Computed values

r²SCAN run on AcAl3 in P6_3/mmc, (11-20) facet finished: work function φ = 3.41 eV
r²SCAN run on TiFeIr2 in Fm-3m, (331) facet finished: work function φ = 4.29 eV
r²SCAN+rVV10 run on Ba5Ga2 in Ibam, (201) facet finished: work function φ = 2.44 eV
r²SCAN run on Pd5Tl3 in C2/c, (011) surface finished: work function φ = 4.24 eV
r²SCAN run on YHgHf2N2 in P6_3/mmc, (10-10) facet finished: work function φ = 3.53 eV
r²SCAN run on Cu5PdSe4 in P-4, (100) facet finished: work function φ = 5.40 eV
r²SCAN run on TbMoSi in Pmmn, (001) facet finished: work function φ = 2.70 eV
r²SCAN run on YThSi2 in P2_1/m, (10-2) facet finished: work function φ = 3.55 eV
r²SCAN run on Ta2FeOsAl2 in P4/mmm, (102) facet finished: work function φ = 4.35 eV
r²SCAN run on TaFeIr2Al2 in P-3m1, (01-12) facet finished: work function φ = 4.76 eV
GGA-PBEsol run on Rh2SiSb in P2_1/m, (101) facet finished: work function φ = 4.62 eV
r²SCAN run on LaIr2B2 in Fddd, (011) facet finished: work function φ = 2.59 eV
r²SCAN run on SrY2Rh9 in R-3m, (01-18) facet finished: work function φ = 3.83 eV
r²SCAN run on Ta26C27 in Fm-3m, (100) facet finished: work function φ = 3.66 eV
r²SCAN run on CoPtH in P4/mmm, (101) facet finished: work function φ = 4.86 eV
r²SCAN run on LaNi3Ge3 in P4/nmm, (104) facet, nonmagnetic calculation finished: work function φ = 4.09 eV